- clean (001)-oriented monoclinic HfO2 surface, surface O atom (bonded to O and 2 Hf; level with the adsorbate-free surface's top heavy atom; one of 2 alike) beside reacted F2 (split into 2 × F (on Hf)), coverage 0.95 per nm²: HSE06 ΔSCF on r2SCAN+rVV10 geometries (remark: its lab check passed, but had no case like this; the surface is metastable, as it has a lower form; other products may be lower; less sure, as electrons probably drifted into a level that the hole pulls down) O 1s binding energy (referenced to the vacuum level of the adsorbate-free surface, calibrated to one measured line) 537.83 eV, ΔEB(O 1s) relative to the substrate line 1.79 eV
- SiO2(101) (α-cristobalite, single SiOH: 4.9 nm⁻²), O atom (in C10H10LaO3; bonded to 2 O) of the adsorbed product of the step O-La(C5H5)2* + O3 → O-La(C5H5)(C5H5O3)* (earlier: LaCp3 binds at O-H and loses Cp as CpH), coverage 0.61 per nm²: r2SCAN ΔSCF on r2SCAN+rVV10 geometries (remark: its lab check passed, but had no case like this; the product may have lower forms; less sure, as electrons probably drifted into a level that the hole pulls down) O 1s binding energy (referenced to the vacuum level of the adsorbate-free surface, calibrated to one measured line) 539.40 eV, ΔEB(O 1s) relative to the substrate line 1.43 eV, ΔBE_final(O 1s) vs. substrate peak -0.86 eV
- wurtzite ZnO(10-10) bearing 11.9 F per nm² after fluorination, surface O atom (bonded to 4 Zn; 1.5 Å below the adsorbate-free surface's top heavy atom) beside reacted SiHCl3 (split into Cl2HSi (on O) and Cl (on Zn)), coverage 0.75 per nm²: HSE06 ΔSCF on r2SCAN+rVV10 geometries (remark: its lab check passed, but had no case like this; the surface is metastable, as it has a lower form; other products may be lower) O 1s binding energy (referenced to the vacuum level of the adsorbate-free surface, calibrated to one measured line) 537.48 eV, ΔEB(O 1s) relative to the substrate line 0.24 eV
- hydroxylated hexagonal La2O3(0001) (10.0 OH/nm²), surface O atom (bonded to H and 2 La, and to Si of the adsorbate; donating an H bond to Cl; 0.3 Å above the adsorbate-free surface's top heavy atom; one of 2 alike) beside reacted SiH2Cl2 (split into SiH2 (on O) and 2 × Cl (on La)), coverage 0.83 per nm²: PBEsol ΔSCF on r2SCAN+rVV10 geometries (remark: its lab check passed, but had no case like this; one of several forms of this termination; the surface is metastable, as it has a lower form; other products may be lower; a little less sure, as it converged slowly) O 1s binding energy (referenced to the vacuum level of the adsorbate-free surface, calibrated to one measured line) 536.46 eV
- bare monoclinic ZrO2(-111), surface O atom (bonded to 3 Zr, and to Zr of the adsorbate; 0.3 Å below the adsorbate-free surface's top heavy atom) beside intact adsorbed ZrCp(NMe2)3, coverage 0.75 per nm²: PBEsol ΔSCF on r2SCAN+rVV10 geometries (remark: its lab check passed, but had no case like this) O 1s binding energy (referenced to the vacuum level of the adsorbate-free surface, calibrated to one measured line) 535.55 eV, ΔEB(O 1s) relative to the substrate line 0.21 eV
- amorphous Al2O3 with a surface OH density of 7.2 nm⁻², surface O atom (bonded to 2 Al, and to Zr of the adsorbate; 0.7 Å below the adsorbate-free surface's top heavy atom) beside reacted Zr(NMe2)4 (turned into C8H25N4Zr (with H from the slab, on O)), coverage 0.45 per nm²: HSE06 ΔSCF on r2SCAN+rVV10 geometries (remark: its lab check passed, but had no case like this; one small patch, and a learned potential made the glass; the surface is metastable, as it has a lower form; other products may be lower) O 1s binding energy (referenced to the vacuum level of the adsorbate-free surface, calibrated to one measured line) 535.38 eV, ΔEB(O 1s) relative to the substrate line -0.61 eV